Computed values

| Compound | Symmetry | Method | m_e* [m_0] |
|---|---|---|---|
| CsMgP | P4/nmm | r²SCAN+rVV10 | 0.49 |